AsGeO4Tl [P2_1/m, no. 11] / r²SCAN+rVV10 / energy separation between the two highest valence bands: 0.00 eV
Cr2NaO8Y [I-4m2, no. 119] / r²SCAN shifted to the HSE06 gap / n(E ⊥ c) at 589 nm: 2.14 / refractive index along the c axis at 589 nm: 2.27
Ba4SrH10 [R-3m] / HSE / calculated Eg (direct): 3.09 eV / calculated band gap with SOC: 2.06 eV
IrK3O6Pb [R-3c, no. 167] / r²SCAN / band-gap shift per unit pressure: -11.2 meV/GPa / calculated band-gap deformation potential dE_g/d ln V: 0.53 eV / calculated direct-gap volume deformation potential aV: 0.42 eV / relative change in magnetic moment per unit volumetric strain, (dM/M)/(dV/V): 0.22 / K: 47.0 GPa
AtBr5V2 [C2, no. 5] / HSE / calculated Eg (direct): 1.98 eV
CaNi3Sn2 [P63/mmc] / r²SCAN / maximum ρλ over the transport axes: 48.8 ×10⁻¹⁶ Ω m²
InMgSr2 [Cmcm, no. 63] / r²SCAN / average Bader volume per Sr atom: 25.0 Å³ / average Bader volume per Mg atom: 24.7 Å³ / average Bader volume per In atom: 64.6 Å³
C20H20I2N8 [P-1, no. 2] / r²SCAN+rVV10 shifted to the HSE06 gap / photon energy hν at the 1 per micron onset of direct absorption: 3.58 eV / calculated absorption threshold measured from the band-gap energy: 0.06 eV / photon energy hν at the 10 per micron onset of direct absorption: 4.23 eV / optical absorption coefficient for vertical transitions at a wavelength of 589 nm: 0.00 per μm / ideal solar cell efficiency η (thickness L = 0.5 μm, direct absorption): 0.9 %
AuKSe [Cmcm, no. 63] / r²SCAN+rVV10 / band-gap shift per unit pressure: -0.8 meV/GPa / calculated band-gap deformation potential dE_g/d ln V: 0.01 eV / calculated direct-gap volume deformation potential aV: -0.94 eV / K: 19.1 GPa
Ca2La3Sn4 [P21/c] / r²SCAN / 5d orbital population per La atom (occupied states): 2.1 / band center ε_5d − EF of occupied La states: -1.96 eV / 4f orbital population per La atom (occupied states): 0.1 / band center ε_4f − EF of occupied La states: -1.28 eV / 5s orbital population per Sn atom (occupied states): 1.4 / band center ε_5s − EF of occupied Sn states: -7.13 eV
BaPdSi3 [I4mm, no. 107] / r²SCAN / 5p orbital population per Ba atom (occupied states): 5.9 / band center ε_5p − EF of occupied Ba states: -13.17 eV / 4d orbital population per Pd atom (occupied states): 9.3 / band center ε_4d − EF of occupied Pd states: -3.88 eV / 3p orbital population per Si atom (occupied states): 2.9 / band center ε_3p − EF of occupied Si states: -3.41 eV
CuHgI3 [C2/m] / r²SCAN+rVV10 / Cu-site Vzz: 8.71 ×10²¹ V/m² / EFG asymmetry parameter η at the Cu site: 0.00 / magnitude of the Cu quadrupole coupling constant: 46.3 MHz / max. NQR freq. (Cu): 23.2 MHz
LaSnTl2 [P4/mmm, no. 123] / r²SCAN / calculated band gap with SOC: 0.00 eV
C3CoN3Sr3 [P6_3/m, no. 176] / r²SCAN shifted to the HSE06 gap / static refractive index n(0): 2.53 / clamped-ion dielectric permittivity ε(∞): 6.38 / index of refraction at 589 nm: 3.11 / double refraction at long wavelengths: 0.528 / double refraction for 589 nm light: 0.962 / photon energy hν at the 1 per micron onset of direct absorption: 2.29 eV
C32H30O8S2 [P-1] / r²SCAN+rVV10 / electron DOS mass mde: 5.1 m_e / CB effective density of states at 300 K: 2.9e+20 per cm³ / energy separation to the next conduction band: 1.54 eV / effective hole mass: 6.3 m_e / density of states effective mass of holes: 6.3 m_e / valence band effective density of states Nv at 300 K: 4e+20 per cm³
B6Ge3O17Rb4 [Cc, no. 9] / r²SCAN / effective electron mass along c*: 0.54 m_e / electron effective mass along the a axis: 0.61 m_e / b-axis electron effective mass: 0.62 m_e